Simulation summary

| Formula | Symmetry | System | Method | Remark | Surface energy [J/m^2] |
|---|---|---|---|---|---|
| tetragonal La5Mg4Ca (110) surface | P4/mmm, No. 123 | 8.3-Å-thick slab | HISS | doubtful: it includes the strain energy of another functional's geometry | 0.79 |
| hexagonal Mg2Ba (10-10) surface | P63/mmc, No. 194 | 17.0-Å-thick slab | GGA-PBEsol | - | 0.51 |
| trigonal Mo2TiSiC4 (11-20) surface | P3m1, No. 156 | 8.3-Å-thick slab | LDA | doubtful: it includes the strain energy of another functional's geometry | 2.14 |
| tetragonal Sn4AuCo (101) surface | P4/mmm, No. 123 | 7.4-Å-thick slab | PET-OMat-S (machine-learned potential) | - | 0.41 |
| triclinic Sc2GeTe4 (001) surface | P-1, No. 2 | 6.4-Å-thick slab | r2SCAN+SOC | doubtful: it includes the strain energy of another functional's geometry | 0.56 |
| rhombohedral Ni2Co3Fe2 (11-20) surface | R3m, No. 160 | 4.9-Å-thick slab | r²SCAN | - | 2.44 |
| orthorhombic AgAu5 (010) surface | Cmmm, No. 65 | 12.4-Å-thick slab | r2SCAN+D3(BJ) | - | 1.40 |
| orthorhombic Ag2GeO3 (100) surface | Cmc21, No. 36 | 4.8-Å-thick slab | r²SCAN | - | 0.38 |
| monoclinic Sn2Mg2GeO8 (100) surface | C2/m, No. 12 | 5.0-Å-thick slab | MACE-MPA-0 (machine-learned potential) | - | 0.56 |
| MgSe2 | C2/m | (001) surface, 9.7 Å film | LDA | - | 0.59 |
| BaC2 | C2/c | (010) surface, 9.4 Å film | mBEEF | doubtful: it includes the strain energy of another functional's geometry | 0.65 |
| tetragonal Ga2CuAsTe2 (100) surface | I-4m2, No. 119 | 10.4-Å-thick slab | r²SCAN | - | 0.52 |